compound, system, method, remark, quadrupole coupling C_Q of ¹⁷O [MHz], field-gradient asymmetry η
melt-quenched amorphous InGaZnO4 (quench rate 3 K/ps), "O atom (bonded to 2 In and 1 Ga; 3.29 Å from the defect) at interstitial H (charge -1; as a hydroxyl; nearest metals Ga at 2.3 Å, Ga at 2.5 Å, In at 2.7 Å, In at 2.9 Å and Ga at 2.9 Å)", r²SCAN, "such values missed their lab check; a learned potential made the glass; it may ionize in a larger cell; metals trap two of the electrons, and in HSE06 such forms are almost never as stable as charge +1; includes a lasting rearrangement of the glass", 4.73, 0.41